Sr2InSbO6 in C2/m, substitutional F on the O site (3-fold site), substitution level 1/18
functional: r²SCAN+D4
remark: doubtful: it includes the strain energy of another functional's geometry
substitution energy: 0.23 eV

MnAu4Al2 in I4/mmm, substitutional Mg on the Mn site, substitution level 1/4
functional: DFT (r2SCAN)
remark: doubtful: it relaxed to a cell whose proportions differ from the given one's by over 8%
substitution energy: -0.27 eV